DFT results

clean β2(2×4)-reconstructed InAs(001), reaction Al(CH3)3(g) → Al(CH3)2* + CH3* (dissociative adsorption) at the two atoms of one dimer (bare As and bare As), top-dimer site, 2.96 nm² simulation cell / r2SCAN+rVV10 / length of the new Al-As bond in the product: 2.44 Å / length of the new C-As bond in the product: 1.99 Å